{"compound": "MnCuO2F2", "space_group": "Cmmm", "method": "HSE", "net magnetic moment μ [μ_B/atom]": 0.67}
{"compound": "Co2Sr3O4Cl2", "space_group": "I4/mmm", "system": "(101) slab, 11.4 Å film", "method": "GGA-PBEsol", "net magnetic moment μ [μ_B/atom]": 0.38}
{"compound": "LaCo2P2", "space_group": "P4/nmm", "system": "(100) surface, 4.0 Å film", "method": "r²SCAN", "remark": "doubtful", "net magnetic moment μ [μ_B/atom]": 0.14}
{"compound": "Mg2Sc3Ni2", "system": "(110) film, about 11 Å thick (on the ordered crystal's own axes), with Cd for the outermost Mg", "method": "HSE", "net magnetic moment μ [μ_B/atom]": 0.10}
{"compound": "AlCu6Co", "space_group": "R-3m", "system": "(11-20) slab, 6.0 Å film", "method": "GGA-PBEsol", "net magnetic moment μ [μ_B/atom]": 0.20}
{"compound": "NiPd2", "space_group": "I4/mmm", "system": "(001) slab, 16.3 Å film", "method": "PBEsol+SOC", "net magnetic moment μ [μ_B/atom]": 0.50}
{"compound": "TiCrN", "space_group": "P4/nmm", "system": "(100) surface, 5.9 Å film", "method": "r²SCAN", "remark": "doubtful", "net magnetic moment μ [μ_B/atom]": 0.33}
{"compound": "Ni4Rh3", "system": "(001) surface slab, about 12 Å thick ({100} on the underlying cubic axes), with Ir for the outermost Rh", "method": "r²SCAN", "net magnetic moment μ [μ_B/atom]": 0.81}
{"compound": "CoY6Br10", "space_group": "P-1", "method": "r²SCAN+rVV10", "net magnetic moment μ [μ_B/atom]": 0.06}
{"compound": "BiMnCa2O6", "space_group": "C2/m", "system": "(010) slab, 8.3 Å film", "method": "HSE", "remark": "not the ground state", "net magnetic moment μ [μ_B/atom]": 0.27}
{"compound": "CsCl-type uranium antimonide", "system": "(110) slab, 10.4 Å film", "method": "MGGAC", "net magnetic moment μ [μ_B/atom]": 1.51}
{"compound": "Ni8Zr", "space_group": "I4/mmm", "method": "GGA-PBEsol", "net magnetic moment μ [μ_B/atom]": 0.22}
{"compound": "FeRh4ZnPb2", "space_group": "P4/mmm", "method": "optB88-vdW", "net magnetic moment μ [μ_B/atom]": 0.48}
{"compound": "RuGdO4", "space_group": "P21/c", "method": "MS-B86bl", "remark": "not the ground state", "net magnetic moment μ [μ_B/atom]": 1.25}
{"compound": "PdRh5Mn6", "space_group": "Cmmm", "system": "(010) slab, 19.1 Å film", "method": "GGA-PBEsol", "net magnetic moment μ [μ_B/atom]": 2.09}
{"compound": "AgCoCl3", "space_group": "Cmc21", "system": "sheet, 2 layers", "method": "GGA-PBEsol", "remark": "not the ground state", "net magnetic moment μ [μ_B/atom]": 0.60}